Simulation summary

1. P-6m2 TaN(10-10) on F-43m ZnSe(110): r²SCAN+rVV10 with HSE06 band edges (remark: this method failed a lab check: a barrier's change between two metals on one substrate) electron barrier 1.83 eV, hole barrier 0.52 eV